First-principles data

At the r²SCAN+rVV10//rev-vdW-DF2 level, the reaction Ru(C2H5)Cp(CO)2* → RuCp(CO)2* + C2H5* on Ru(0001) precovered with 7.5 H per nm² (in-plane cell area 1.59 nm²) (remark: the same calculation in rev-vdW-DF2 missed its lab check on clean surfaces' barriers) shows an activation barrier from the adsorbed reactant of 0.59 eV, an energy of the transition state relative to the gas-phase reactant of -2.49 eV and an energy of the transition state less that on the clean surface, both relative to the gas of 0.43 eV.

At the RPBE//rev-vdW-DF2 level, the reaction C6H6* → cyclo[CCHCHCHCHCH]* + H* on Si-terminated TiSi(210) (axes b < c < a) (remark: the reactant is unbound in this method, so this means little) shows an activation barrier from the adsorbed reactant of 1.13 eV.

According to r²SCAN+rVV10//rev-vdW-DF2, the splitting of an adsorbed C2H4 molecule into 2 CH2 adspecies on Mo(321) (remark: the same calculation in rev-vdW-DF2 missed its lab check) has an activation barrier from the adsorbed reactant of 0.86 eV and an energy of the transition state relative to the gas-phase reactant of -1.23 eV.

At the optB88-vdW//rev-vdW-DF2 level, CH3C(CH3)NH2* dissociation to CH3C(CH3)NH* + H* at the (111) surface of rhodium (remark: the same calculation in rev-vdW-DF2 missed its lab check) shows an activation barrier from the adsorbed reactant of 1.28 eV.

At the optB88-vdW//rev-vdW-DF2 level, H2(ads) → 2 H(ads) on Ir(111) covered with 1.9 CH2CHCH2 nm⁻² (in-plane cell area 1.03 nm²) (remark: the same calculation in rev-vdW-DF2 missed its lab check on clean surfaces' barriers; the saddle is mainly another motion than the bond's breaking) shows an activation barrier from the adsorbed reactant of 0.17 eV, a reverse activation barrier from the separately adsorbed products of 0.90 eV and an energy of the transition state relative to the gas-phase reactant of 0.07 eV.

At the optB88-vdW//rev-vdW-DF2 level, the conversion of cyclo[CH2CH2CHCHCH] to cyclopentadiene and atomic hydrogen (all species adsorbed) on the aluminum/rhodium-terminated (110) plane of RhAl (remark: the same calculation in rev-vdW-DF2 missed its lab check) shows an activation barrier from the adsorbed reactant of 0.72 eV.

At the r²SCAN+rVV10//rev-vdW-DF2 level, the surface dissociation step CHOH* + * → COH* + H* on Co/Si-terminated CoSi2(110) (remark: the same calculation in rev-vdW-DF2 missed its lab check) shows an activation barrier from the adsorbed reactant of 1.02 eV.

At the optB88-vdW//rev-vdW-DF2 level, F transfer from adsorbed SiF2I to the Si/Ti-terminated C54-TiSi2(131) surface (unit cell with a < b < c) to give SiFI* and F* (remark: the same calculation in rev-vdW-DF2 missed its lab check) shows an activation barrier from the adsorbed reactant of 0.65 eV.